Calculated properties

With r2SCAN+rVV10, we obtain for N2H4 adsorbed on bare Rh(111) (coverage 1.01 per nm², intact) a total Bader charge summed over the adsorbate atoms, net of nuclear charge of 0.26 e and a ΔΦ of -1.55 eV.